harmonic transition-state theory on RPBE//rev-vdW-DF2 gives the reaction Ta((CH3)3CN)(N(CH3)2)* → Ta(N(CH3)2)* + (CH3)3CN* on Al-terminated Al3Ta(110) precovered with 17.2 Al per nm² (1.4 nm² cell) (remark: the surface itself rearranges; the barrier may be too high, as the path starts above the reactants' lowest state; the saddle has no imaginary mode on a rigid slab; a lower path, on which other bonds change too, may exist) a base-10 logarithm of the forward reaction rate constant in s⁻¹ at 200 °C of 4.6, a base-10 logarithm of the forward reaction rate constant in s⁻¹ at 300 °C of 6.0 and a base-10 logarithm of the forward reaction rate constant in s⁻¹ at 400 °C of 6.9.